First-principles data

crystal	space group	system	theory	remark	result
Ruddlesden–Popper Ba3Sn2O7	-	point defect F_O, at (0, 0, 0.31) on a 4e lattice site	hybrid DFT (HSE06)	-	(0/+1) donor level above the valence band 3.52 eV; (0/+1) donor level below the conduction band 0.02 eV
ScAl3N4	Cm, no. 8	point defect V_Sc	hybrid DFT (HSE06)	further charges may be stable	(-2/-1) double acceptor level above the valence band 2.52 eV; (-2/-1) double acceptor level below the conduction band 2.50 eV; (-3/-2) triple acceptor level above the valence band 3.05 eV; (-3/-2) triple acceptor level below the conduction band 1.98 eV
CaTe2O5	P2_1/c, no. 14	point defect Ca_Te, at (0.35, 0.14, 0.49) on a 4e lattice site	DD-RSH-CAM	further charges may be stable	(-2/0) transition level above the valence band 2.98 eV; (-2/0) transition level below the conduction band 3.21 eV
BaLa2ZnO5	I4/mcm, no. 140	point defect V_O, Wyck. 4c, x/a = 0, y/b = 0, z/c = 0	r2SCAN with HSE06 band edges	further charges may be stable	(0/+2) transition level above the valence band 2.96 eV; (0/+2) transition level below the conduction band 1.70 eV